Simulation summary

PET-OMat-S (machine-learned potential) run on rock-salt lead(II) telluride (Fm-3m, cubic) finished: bulk modulus = 37 GPa [observed: bulk modulus 41.1 GPa (303 K)]
MACE-MPA-0 (machine-learned potential) run on CaCNP (R3m, rhombohedral) finished: bulk modulus = 42 GPa